Computed values

[r2SCAN on HSE06 geometries] wurtzite GaN (P6_3mc), complex formed by a beryllium atom occupying a gallium lattice site and a nitrogen-site vacancy, charge +1, spin 1/2, about C3v symmetry, nucleus: Ga with 4 N at 1.93 to 1.98 Å, 3.08 Å from the atom with the most spin, mean of 6 alike (remark: this charge is never the stable one; rough, as it's sensitive to the k-mesh; the isotropic part lacks core polarization; in a test radical the isotropic part was over 25% off the all-electron value): isotropic hf interaction constant a of ⁶⁹Ga = 27.8 MHz, Ga-69 dipolar hyperfine constant A_dip (A∥ = A_iso + 2A_dip) = 1.56 MHz